First-principles data

CoCp adsorbed on Co/Si-terminated CoSi2(110) by rev-vdW-DF2 → shortest Co–Si bond length between adsorbate and surface 2.33 angstrom, minimum Co-Co bond length between adsorbate and surface 2.62 angstrom, shortest C–Si bond length between adsorbate and surface 1.96 angstrom, shortest C–Co bond length between adsorbate and surface 2.19 angstrom, longest Co-C bond length in the adsorbate 2.14 angstrom, longest C-C bond length in the adsorbate 1.51 angstrom
Co(CO)(NO) on the mixed cobalt/silicon-terminated CoSi (100) surface by rev-vdW-DF2 → shortest Co–Si bond length between adsorbate and surface 2.20 angstrom, minimum Co-Co bond length between adsorbate and surface 2.40 angstrom, shortest N–Co bond length between adsorbate and surface 1.81 angstrom, Co-C bond length of the adsorbed species 1.77 angstrom, C-O bond length of the adsorbed species 1.15 angstrom, Co-N bond length of the adsorbed species 1.79 angstrom